Formula & Case & Functional & Remark & Total electron-impact ionization cross section at 10 eV [Å²] & Total electron-impact ionization cross section at 12 eV [Å²] & Total electron-impact ionization cross section at 15 eV [Å²] & Total electron-impact ionization cross section at 20 eV [Å²] & Total electron-impact ionization cross section at 30 eV [Å²] & Total electron-impact ionization cross section at 50 eV [Å²] \\
\hline
gaseous OsI2 & name: osmium diiodide & binary-encounter-Bethe (BEB) theory on Hartree-Fock orbitals with an ωB97M-V threshold & not checked against measurements; its ionization threshold is unsure; Hartree-Fock's electronic state may differ from DFT's & 0.111 & 1.43 & 4.20 & 8.04 & 12.3 & 14.9 \\